Calculated properties

When ScTaC2 (R-3m) is calculated with DFT-r2SCAN, the calculated density is 8.87 g/cm3, the atomization energy per atom is 7.63 eV atom⁻¹ and the DOS at the Fermi level is 0.121 per eV per atom.
We ran DFT-r2SCAN on Ti<sub>2</sub>PtBN (R-3m) and found that its mean atomic volume is 11.1 Å^3/atom.
We ran DFT-r2SCAN on RbCu2Al3O6 (R-3m) and found that its calculated density is 5.05 g/cm3, its energy relative to competing phases is 133 meV per atom and its atomization energy per atom is 5.35 eV atom⁻¹.
When v<sub>O</sub> in La<sub>3</sub>Al<sub>5</sub>O<sub>12</sub> (Ia-3d) is calculated with r²SCAN, against HSE06's band edges, the depth of the V_O donor level below the conduction band edge is 1.42 eV and the deepest defect energy level (above the VBM or below the CBM, whichever is closer) is 1.81 eV.
We ran DFT-r2SCAN on Nd<sub>12</sub>ScMg<sub>45</sub> (R-3m) and found that its calculated density is 3.17 g/cm3, its energy relative to competing phases is 33 meV per atom and its DOS at the Fermi level is 0.75 per eV per atom.
We ran DFT-PBEsol on Au<sub>4</sub>Ti<sub>11</sub>N<sub>8</sub> (R-3m) and found that its heat of formation is -1.48 eV atom⁻¹.
When Cu<sub>9</sub>Hg<sub>4</sub>Be<sub>3</sub>Ge<sub>4</sub>Te<sub>20</sub> (I-4) is calculated with DFT-r2SCAN, the calculated density is 6.40 g/cm3, the energy relative to competing phases is 30 meV per atom, the atomization energy per atom is 2.90 eV atom⁻¹ and the DOS at the Fermi level is 0.18 per eV per atom.
When AuHf<sub>3</sub>N<sub>2</sub> (Cmcm) is calculated with DFT-r2SCAN, the mean atomic volume is 14.2 Å^3/atom.
When HfGe<sub>2</sub>O<sub>6</sub> (Pbcn) is calculated with DFT-r2SCAN, the calculated density is 7.85 g/cm3, the energy relative to competing phases is 32 meV per atom and the atomization energy per atom is 5.91 eV atom⁻¹.
When Nb2O5 (I4/m) is calculated with DFT-r2SCAN, the calculated density is 3.83 g/cm3, the energy relative to competing phases is 97 meV per atom and the atomization energy per atom is 6.66 eV atom⁻¹. Experimentally, Nb2O5 (phase not stated) has a density of 4.46 g/cm³ and a cohesive energy of 6.85 eV per atom (atomization enthalpy at 298 K, from measured heats, thermochemical cycle).
We ran r²SCAN+rVV10 on HfSbTe<sub>4</sub> (P2/m) and found that its total magnetic moment per atom is 0.00 μB/atom.
We ran r²SCAN+rVV10 on Ge4Se7F2 (C2) and found that its calculated density is 4.45 g/cm3, its energy relative to competing phases is 12 meV per atom and its atomization energy per atom is 3.57 eV atom⁻¹.
We ran DFT-r2SCAN on interstitial H in ZrVZn4 (P63mc) and found that its E<sub>bind</sub> (single H interstitial) is -0.18 eV, its ΔV on adding one H atom is 2.7 Å^3, its change in the cell's net magnetic moment due to a single hydrogen interstitial is -0.67 μ_B and its loss of net moment upon insertion of a single hydrogen atom is 0.67 μ_B.
When LuZn(PO<sub>4</sub>)(SO<sub>4</sub>) (I-4m2) is calculated with DFT-r2SCAN, the K<sub>0</sub> is 129 GPa.
When Ti<sub>3</sub>SnO<sub>8</sub> (P2) is calculated with r²SCAN+U, the total magnetic moment per atom is 0.00 μB/atom.
We ran DFT-r2SCAN on the (103) facet of LiZnSiPN<sub>4</sub> (I-4) (remark: may be polar) and found that its surface energy is 2.54 J/m2.